Simulation summary

At the r2SCAN+rVV10 level, C₆H₇O₂P (#33) shows a bulk over shear modulus of 2.18, a longitudinal sound speed of 3.54 km/s, a transverse sound speed of 1.89 km/s, a mean sound speed of 2.11 km/s, a Debye temperature of 297 K and a minimum lattice thermal conductivity of 0.91 W/(m K).